Computed values

Au2V (No. 63); HSE06+D3; formation energy per atom -0.3 eV atom⁻¹